Compound  Symmetry  Case  lab value  Theory  Remark  Result
FeZr6TeS  P-6, no. 174  -  -  r2SCAN meta-GGA  -  heat of formation -0.7 eV per atom
MoWS2Se2  P-6m2, no. 187  +1.5% biaxial strain in the (0001) plane  -  r²SCAN+rVV10  -  volume 20 Å³ per atom
Mn3PtTe4  C2/m  no spin  -  WC  doubtful: it includes the strain energy of another functional's geometry  total energy relative to the ferromagnetically initialized calculation 368.2 meV per Mn atom
wurtzite AlN  -  -1.5% biaxial strain in the (0001) plane, other dimensions held  unstrained AlN (2H, P63mc): band gap = 6.05 eV (direct)  GW (G0W0@PBE)  -  computed lowest direct bandgap 5.885 eV
InAl2N3  P63mc  +3.38% shear strain between [1-100] and [0001]  -  HSE06@PBE  -  computed lowest direct bandgap 2.429 eV
gallium scandium oxide GaScO3  R-3, no. 148  +1.5% uniaxial strain along [11-20]  -  GGA-PBEsol  -  energy difference ΔE with respect to the unstrained lattice 1.517 meV atom⁻¹; stress along the uniaxial loading direction (positive for tension) 3.224 GPa
cerium lead aluminum oxide CePbAl2O6  R32, no. 155  -  -  HSE06 hybrid DFT  -  computed lowest direct bandgap 1.265 eV
strontium vanadium oxide Sr3V2O6  C2/m, no. 12  -  -  PBE+U  -  maximum local spin moment 1.840 Bohr magnetons
Mn-Pt-Ni compound MnPtNi2  C2/m, no. 12  -  -  optB86b-vdW  doubtful: it includes the strain energy of another functional's geometry  heat of formation -0.1 eV per atom
ordered Ge1.5Si1.5N4  Pm, no. 6  +1% uniaxial strain along [001]  -  rev-vdW-DF2  doubtful  hole effective mass m_h* harmonically averaged over directions 1.305 m_e
ordered AlAs0.5Sb0.5  P3m1, no. 156  +1.5% uniaxial strain along [1-100]  -  GGA-PBE  -  average lateral strain -0.346 %
GeSi4C5  R3m  -  -  GFN1-xTB (tight binding)  -  second-order elastic constant C13 82.27 GPa; second-order elastic constant C33 430.6 GPa; second-order elastic constant C44 110.6 GPa; Voigt-Reuss-Hill Poisson ratio ν_VRH 0.229; Vickers hardness predicted by an empirical model 19.61 GPa; polycrystalline longitudinal elastic wave velocity v_l 10.21 km/s